At the HSE06 on r2SCAN geometries level, an O atom (bonded to 3 In and 1 Zn; 2.78 Å from the defect) at interstitial H (charge +1; as a hydroxyl; nearest metals In at 2.6 Å, Zn at 2.7 Å, In at 2.8 Å, Ga at 3.0 Å and In at 3.1 Å) in low-density amorphous structure of InGaZnO4 at 5.53 grams per cubic centimetre (remark: such values missed their lab check; a learned potential made the glass) shows a ¹⁷O quadrupole coupling C_Q (eQV_zz/h) of 2.03 MHz.